Crystal  Space group  System  Method  Remark  Substitution energy E_sub [eV]
cubic BaNbO3  -  lithium atom occupying a niobium lattice site, 1 in 8  r2SCAN+D3(BJ)-ATM  -  -0.48
Sn6GeSi5  Pm  antimony atom occupying a tin lattice site (site 3 of 6), 1 in 12  SCAN  doubtful: it includes the strain energy of another functional's geometry  0.46
ordered In0.875Ga0.125P0.75As0.25  P3m1  lead atom occupying an indium lattice site (site 7 of 7), 1 in 21  PET-OMat-S (machine-learned potential)  -  1.28
TaSi2C3  Cm  hafnium atom occupying a tantalum lattice site (site 2 of 2), 1 in 6  r²SCAN  -  -0.87
calcium manganese indium selenide (CaMnIn4Se8)  R3m  sulfur atom occupying a selenium lattice site (next to 4 In), 1 in 16  HSE  doubtful: it includes the strain energy of another functional's geometry  0.10
LTO lanthanum cuprate  -  barium atom occupying a lanthanum lattice site, 1 in 8  vdW-DF2  doubtful: it includes the strain energy of another functional's geometry  2.50
silver gallium selenide (AgGa2Se4)  I-4  aluminum atom occupying a gallium lattice site (site 1 of 2), 1 in 10  vdW-DF3-opt2  doubtful: it includes the strain energy of another functional's geometry  -0.71
intermetallic Au13Ag3  Amm2  lithium atom occupying a silver lattice site (next to 2 Ag and 10 Au), 1 in 6  r2SCAN+SOC  doubtful: it includes the strain energy of another functional's geometry  -1.10